Simulation summary

Q: What does LDA on r²SCAN+rVV10 geometries give for a ferroelectric Pca2_1 ZrO₂(111) film sandwiched between Ru(0001) electrodes under short-circuit conditions (6 cation planes thick, hcp Ru strained to fit the film, abrupt single-domain model, polarization counted from cubic fluorite, with 1/2 H added for each outermost cation at its top interface, polarized away from the top interface) (remark: not checked against measurements; includes any change in the interface's reconstruction)?
A: The energy change from the stoichiometric interface (relative to H2 at 0 K, uncorrected) is -0.47 eV per H added.